Formula, Space group, Method, Remark, "E_mix (ref. CaF2 and SrF2, both Fm-3m) [meV per atom]"
SrCaF4, P4/mmm, hybrid DFT (HSE06), doubtful: it includes the strain energy of another functional's geometry, 15.05